DFT results

| crystal | space group | theory | free-carrier plasma energy [eV] |
|---|---|---|---|
| SnTi$_{3}$ | Pm-3m, No. 221 | r²SCAN+rVV10, from the optical spectrum | 3.47 |
| CuGa2Te4 | I-42m | r²SCAN+rVV10, from the optical spectrum | 2.94 |